DFT results

ωB97M-V/SMD//B3LYP-D4 with no outer waters predicts that [Cr(HO2)3(H2O)3] in aqueous solution (octahedral, quartet, ligand bound by 3 O, protonated at O ×3; ligand, in any protonation state: peroxide) has a lowest Wiberg bond order from Cr to the ligand's O of 0.54, a highest Wiberg bond order from Cr to the ligand's O of 0.55, a lowest Wiberg index between chromium and an aqua ligand of 0.24 and a largest Wiberg index between chromium and any aqua ligand of 0.25.